DFT results

r2SCAN predicts that WInN3 (C2/m) has a formation enthalpy of -0.3 eV per atom.
r2SCAN predicts that Ca7B2 (P2/m) has a formation enthalpy of -0.1 eV per atom.
r²SCAN+rVV10 predicts that OsPdS3 (P-1) has a formation enthalpy of -0.4 eV per atom.
r²SCAN+rVV10 gives Pb6Se5 (C2/m) a formation enthalpy of -0.5 eV per atom.
r2SCAN gives NbHf2O6 (P21/c) a formation enthalpy of -3.4 eV per atom.
r²SCAN+rVV10 predicts that ScZn3AgSe5 (P3m1) has a formation enthalpy of -1.0 eV per atom.
r2SCAN gives InN (P63/mmc) a formation enthalpy of 0.0 eV per atom. In experiments on InN (P63mc), the formation enthalpy is -4.8 kcal/mol (298 K).
r²SCAN+rVV10 predicts that Ru2YO5 (P-1) (spin polarization neglected) has a formation enthalpy of -1.9 eV per atom.
r²SCAN+rVV10 gives NiZnLa2S5 (P4/ncc) a formation enthalpy of -1.5 eV per atom.
r²SCAN+U gives FeRbCs2Br5F (Cm) a formation enthalpy of -1.7 eV per atom.
r²SCAN+rVV10 predicts that Cu2CTe3 (P-3m1) has a formation enthalpy of 0.0 eV per atom.
r²SCAN+U gives CdCuO2 (C2/m) a formation enthalpy of -1.0 eV per atom.
r2SCAN predicts that BaPt2O5 (P-1) has a formation enthalpy of -1.3 eV per atom.
r2SCAN gives Pt2Co4Ba (P-3) a formation enthalpy of -0.3 eV per atom.
r2SCAN predicts that AlScCO (P63mc) has a formation enthalpy of -1.9 eV per atom.
r²SCAN+rVV10 gives SnGa4O8 (P2/m) a formation enthalpy of -2.0 eV per atom.
r2SCAN gives IrSiO4 (C2) a formation enthalpy of -1.9 eV per atom.
r2SCAN predicts that BaZn2MoN4 (P3121) has a formation enthalpy of -0.6 eV per atom.
HSE06 predicts that CuCaO2 (Cmmm) has a formation enthalpy of -1.8 eV per atom.
r2SCAN gives CoFeTi2Si (C2/m) a formation enthalpy of -0.5 eV per atom.
r2SCAN gives MnCaTe2 (P4/nmm) a formation enthalpy of -1.2 eV per atom.
HSE06 gives TaAlMnO6 (P42nm) a formation enthalpy of -2.5 eV per atom.
r²SCAN+rVV10 predicts that ZrNi2S4 (P4122) has a formation enthalpy of -1.0 eV per atom.
r2SCAN gives Hf3CrN5 (Cmc21) a formation enthalpy of -1.6 eV per atom.
r2SCAN gives AlSiCN (P3m1) a formation enthalpy of -0.5 eV per atom.
r²SCAN+rVV10 predicts that AgCu2P2 (P-1) has a formation enthalpy of 0.0 eV per atom.
r2SCAN gives Ge2TaO6 (Pc) a formation enthalpy of -2.2 eV per atom.
r²SCAN+rVV10 gives Zr3CsF13 (R-3m) a formation enthalpy of -4.0 eV per atom.
r2SCAN predicts that Cu3TiSi3 (P4/nmm) has a formation enthalpy of -0.2 eV per atom.
r2SCAN predicts that PtGeF6 (Fm-3m) has a formation enthalpy of -1.9 eV per atom.
r2SCAN gives VThN3 (R3m) a formation enthalpy of -1.4 eV per atom.
r²SCAN+U gives Mn4O3(SO4) (P1) a formation enthalpy of -1.7 eV per atom.